According to ωB97M-V//ωB97X-D3(BJ), gaseous Mo(CO)5(PMe3) (name: pentacarbonyl(trimethylphosphine)molybdenum) has a change in cation energy upon geometry optimization from the neutral structure of -0.36 eV.

According to ωB97M-V//ωB97X-D3(BJ), gaseous ZnMe(NEtMe) (name: (ethylmethylamido)(methyl)zinc) has a change in cation energy upon geometry optimization from the neutral structure of -0.18 eV.

According to ωB97M-V//ωB97X-D3(BJ), gaseous MnMe (name: methylmanganese) (remark: a ground state's spin is unsure) has a change in cation energy upon geometry optimization from the neutral structure of -0.12 eV and an energy change of the anion on relaxation from the neutral geometry of 0.00 eV.

At the ωB97M-V//ωB97X-D3(BJ) level, gaseous AlCl(OH) (name: chloro(hydroxo)aluminium) shows a change in cation energy upon geometry optimization from the neutral structure of -0.96 eV and an energy change of the anion on relaxation from the neutral geometry of -0.50 eV.

According to ωB97M-V//ωB97X-D3(BJ), gaseous P2H4 (name: diphosphane) has a change in cation energy upon geometry optimization from the neutral structure of -0.91 eV.

According to ωB97M-V//ωB97X-D3(BJ), gaseous GeH3Et (name: ethylgermane) has a change in cation energy upon geometry optimization from the neutral structure of -1.05 eV.

At the ωB97M-V//ωB97X-D3(BJ) level, gaseous EtPO3H2 (name: ethylphosphonic acid) shows a change in cation energy upon geometry optimization from the neutral structure of -0.74 eV.

According to ωB97M-V//ωB97X-D3(BJ), gaseous Mo(CO)5(CNMe) (name: pentacarbonyl(methyl isocyanide)molybdenum) has a change in cation energy upon geometry optimization from the neutral structure of -0.32 eV.

According to ωB97M-V//ωB97X-D3(BJ), gaseous WCp(CO)(NO) (name: carbonyl(cyclopentadienyl)(nitrosyl)tungsten) (remark: a ground state's spin is unsure) has a change in cation energy upon geometry optimization from the neutral structure of -0.20 eV and an energy change of the anion on relaxation from the neutral geometry of -0.26 eV.

At the ωB97M-V//ωB97X-D3(BJ) level, gaseous H2NCH2CH2NH2 (name: ethylenediamine) shows a change in cation energy upon geometry optimization from the neutral structure of -1.06 eV.

At the ωB97M-V//ωB97X-D3(BJ) level, gaseous Hf(NHMe)4 (name: tetrakis(methylamido)hafnium) shows a change in cation energy upon geometry optimization from the neutral structure of -0.74 eV.

According to ωB97M-V//ωB97X-D3(BJ), gaseous SiClBr2I (name: dibromochloroiodosilane) has a change in cation energy upon geometry optimization from the neutral structure of -0.40 eV and an energy change of the anion on relaxation from the neutral geometry of -1.22 eV.

According to ωB97M-V//ωB97X-D3(BJ), gaseous SO2F (name: fluorodioxosulfur) has a change in cation energy upon geometry optimization from the neutral structure of -1.31 eV and an energy change of the anion on relaxation from the neutral geometry of -0.82 eV.

According to ωB97M-V//ωB97X-D3(BJ), gaseous FeF(CO)4 (name: tetracarbonylfluoroiron) (remark: a ground state's spin is unsure) has a change in cation energy upon geometry optimization from the neutral structure of -0.59 eV.

At the ωB97M-V//ωB97X-D3(BJ) level, gaseous ScCl3(NHMe2) (name: trichloro(dimethylamine)scandium) shows an energy change of the cation on relaxation from the neutral geometry (cation consists of weakly bound fragments) of -1.26 eV.

At the ωB97M-V//ωB97X-D3(BJ) level, gaseous Se(OEt) (name: ethoxoselenium) shows a change in cation energy upon geometry optimization from the neutral structure of -0.21 eV and an energy change of the anion on relaxation from the neutral geometry of -0.23 eV.

According to ωB97M-V//ωB97X-D3(BJ), gaseous WOBr3 (name: tribromooxotungsten) has a change in cation energy upon geometry optimization from the neutral structure of -0.38 eV and an energy change of the anion on relaxation from the neutral geometry of -0.37 eV.

According to ωB97M-V//ωB97X-D3(BJ), gaseous CH2FCH=CH2 (name: 3-fluoropropene) has a change in cation energy upon geometry optimization from the neutral structure of -0.25 eV.

According to ωB97M-V//ωB97X-D3(BJ), gaseous WCl4 (name: tungsten tetrachloride) has a change in cation energy upon geometry optimization from the neutral structure of -0.27 eV and an energy change of the anion on relaxation from the neutral geometry of -0.80 eV.

At the ωB97M-V//ωB97X-D3(BJ) level, gaseous TeS2 (name: tellurium disulfide) shows an energy of the rearranged cation relative to the cation at the neutral geometry of -1.16 eV and an energy change of the anion on relaxation from the neutral geometry of -0.13 eV.

At the ωB97M-V//ωB97X-D3(BJ) level, gaseous RhH(CO) (name: carbonylhydridorhodium) shows a change in cation energy upon geometry optimization from the neutral structure of -0.16 eV and an energy change of the anion on relaxation from the neutral geometry of -0.75 eV.

At the ωB97M-V//ωB97X-D3(BJ) level, gaseous NbF5(PH3) (name: pentafluoro(phosphine)niobium) (remark: DFT may falsely share the charge between the ion's pieces) shows an energy change of the cation on relaxation from the neutral geometry (cation consists of weakly bound fragments) of -2.08 eV.

At the ωB97M-V//ωB97X-D3(BJ) level, gaseous Mo(C6H6)(CO)2 (name: (benzene)dicarbonylmolybdenum) shows a change in cation energy upon geometry optimization from the neutral structure of -0.29 eV and an energy change of the anion on relaxation from the neutral geometry of -0.14 eV.

At the ωB97M-V//ωB97X-D3(BJ) level, gaseous W(CO)4(PH3) (name: tetracarbonyl(phosphine)tungsten) shows a change in cation energy upon geometry optimization from the neutral structure of -0.23 eV and an energy change of the anion on relaxation from the neutral geometry of -0.17 eV.

According to ωB97M-V//ωB97X-D3(BJ), gaseous InH2(SiMe3) (name: dihydrido(trimethylsilyl)indium) has an energy change of the cation on relaxation from the neutral geometry (cation consists of weakly bound fragments) of -1.92 eV and an energy change of the anion on relaxation from the neutral geometry of -0.21 eV.

According to ωB97M-V//ωB97X-D3(BJ), gaseous GaMe(hfac) (name: (hexafluoroacetylacetonato)(methyl)gallium) has a change in cation energy upon geometry optimization from the neutral structure of -0.51 eV.

At the ωB97M-V//ωB97X-D3(BJ) level, gaseous SiH2(NEt2) (name: (diethylamido)dihydridosilicon) shows a change in cation energy upon geometry optimization from the neutral structure of -0.86 eV and an energy change of the anion on relaxation from the neutral geometry of -0.71 eV.

At the ωB97M-V//ωB97X-D3(BJ) level, gaseous Mo(EtCp)(NO) (name: (ethylcyclopentadienyl)(nitrosyl)molybdenum) (remark: a ground state's spin is unsure; spin-contaminated) shows a change in cation energy upon geometry optimization from the neutral structure of -0.30 eV.

According to ωB97M-V//ωB97X-D3(BJ), gaseous Ti(SH) (name: (sulfanyl)titanium) (remark: not a one-electron transition, so may not be a spectrum's first strong band) has a change in cation energy upon geometry optimization from the neutral structure of -0.04 eV.

According to ωB97M-V//ωB97X-D3(BJ), gaseous GeF4(OH2) (name: aquatetrafluorogermanium) (remark: DFT may falsely share the charge between the ion's pieces) has an energy change of the cation on relaxation from the neutral geometry (cation consists of weakly bound fragments) of -1.88 eV.

According to ωB97M-V//ωB97X-D3(BJ), gaseous SiF3(OEt) (name: ethoxytrifluorosilane) has a change in cation energy upon geometry optimization from the neutral structure of -0.81 eV.

At the ωB97M-V//ωB97X-D3(BJ) level, gaseous MoCpCl2 (name: dichloro(cyclopentadienyl)molybdenum) shows a change in cation energy upon geometry optimization from the neutral structure of -0.36 eV and an energy change of the anion on relaxation from the neutral geometry of -0.13 eV.